Computed values

Ti5FePd14 (P4/m); r²SCAN; compression modulus: 188 GPa
PaMn2Ga2 (I4/mmm); r²SCAN; density: 8.84 g/cc; energy relative to competing phases: 18 meV atom⁻¹; crystal binding energy relative to isolated atoms: 3.98 eV atom⁻¹; density of states at the Fermi energy: 1.03 per eV per atom
Mg2ZnO3 (P-3m1); r²SCAN; compression modulus: 175 GPa
ScMo(BO3)2 (R-3); r²SCAN; calculated E_g (direct): 2.30 eV
C11b NbSi2 (I4/mmm), (001) surface; r²SCAN; vacuum work function: 4.2 eV [measured: NbSi2 (P6222): work function 4.19 eV (298 K)]
rock-salt MgO; r2SCAN+U; density: 3.60 g/cc [measured: density 3.58 g/cm³ (periclase, 298 K)]
PbMgCd4O2(OH)6F4 (Pm); G0W0 from HSE06; min. E_g^dir (G0W0, HSE06 start): 4.05 eV; minimum direct gap minus fundamental gap (G0W0 on HSE06): 0.09 eV
CrWF7 (P-1); r2SCAN+U+rVV10; density: 5.52 g/cc; energy relative to competing phases: 16 meV atom⁻¹
BaAuGaSe3 (P4/n); r²SCAN; E_form: -1.2 eV atom⁻¹
BaRu2O6 (P-31m); r²SCAN; site magnetic moment (max.): 1.38 μ_B; magnetization: 0.00 T; energy change from FM to the most stable non-FM ordering: -254 meV per magnetic atom
NaMoO2 (R-3m); r2SCAN+U; net moment per magnetic atom from an unconstrained noncollinear calculation: 0.00 μ_B
LiScTe2 (R-3m); r²SCAN (remark: the crystal is unstable); ΔE_rxn for Te(s) release: 1.91 eV per Te atom
Zr4CoPd4Pb4 (P-42m); r²SCAN; E_form: -0.5 eV atom⁻¹
Cu5MoO4 (P-3); r²SCAN; density: 5.89 g/cc; energy relative to competing phases: 158 meV atom⁻¹; crystal binding energy relative to isolated atoms: 4.48 eV atom⁻¹; density of states at the Fermi energy: 0.08 per eV per atom
Mg2Sc2Te5 (C2/m); r2SCAN+rVV10; average volume per atom: 28 A^3/atom
Fe2AlMoO6 (R3); HSE06; calculated VBM–CBM gap: 1.5 eV